Calculated properties

PBEsol run on Ir (Fm-3m), adsorbed atomic Cl on the (111) surface, unreconstructed, with the B step (close-packed, with a triangular microfacet), on the vicinal (332) surface with terraces 12.5 Å wide, one Cl per 8.1 Å of step, with Cl at the step, bonded to 1 Ir of the step's edge and 1 Ir of the terrace (remark: not checked against measurements; on a coarse k-mesh; may be a saddle) finished: energy above its best site at the step = 0.48 eV